DFT results

ScFeSb (P63mc) by TM → density of states within about 0.2 eV of the Fermi level 0.695 states/eV per atom, spin polarisation near the Fermi level -64.19 %, largest spin moment on one atom 1.993 μB
Mn3FePd4 (P2/m, no. 10) by DFT-PBEsol → volume 14.0 Å³/atom
C14H8S2 (P21/c, no. 14), P = 8 GPa by DD-RSH-CAM → calculated band gap 3.16 eV
Ag4AlSnSb2 (P-4m2), on the lattice of Ag4InSnSb2 by DFT-r2SCAN → density of states within about 0.2 eV of the Fermi level 0.285 states/eV per atom
Li3SbS3 (R-3, no. 148), (0001) in-plane biaxial strain of +2%, no out-of-plane cell relaxation by DFT-r2SCAN → hole mass (harmonic mean over directions) 0.858 m_e, energy relative to the unstrained cell 3.235 meV/atom, mean in-plane stress, positive in tension 1.214 GPa
Mg4PdRh (Cmmm, no. 65) by HSE12s → calculated band gap 0.00 eV
TaNbCo4Al2 (P4/mmm, no. 123) by OFR2 → volume 12.8 Å³/atom
C2H12Ga2N2 (P21/c), +0.75% shear strain between [001] and [010] by HSE06+BSE → binding energy of the lowest direct exciton 1.280 eV, energy of the lowest bright exciton 4.969 eV, refractive index at 589 nm with excitons 1.831